According to rigid-ion Morse (force field), SnZnMgGeO₆ in R3, no. 146 has an elastic constant C44 of 55.18 GPa, a highest zone-centre vibration of the computed cell of 805.7 cm⁻¹, a Poisson's ratio (Hill average) of 0.300, a longitudinal speed of sound in a polycrystal of 6.765 km/s, a transverse speed of sound in a polycrystal of 3.618 km/s and an elastic Debye temperature of 548.5 K.

At the DFT (PBEsol) level, a (11-20) slab of Zn₂STe in R3m, no. 160 (6.1-Å-thick slab) shows an electron affinity of 3.79 eV.

According to SevenNet-l3i5 (machine-learned potential), NiCoHf₃Si₃ in Cmc2₁, no. 36 has a volume of 15.3 Å³/atom.

At the DFT (PBEsol) level, a (0001) slab of dhcp aluminum (7.1-Å-thick slab) (remark: doubtful) shows a work function of 3.84 eV. In experiments on Al (Fm-3m), the work function is 4.24 eV (298 K, contact potential difference).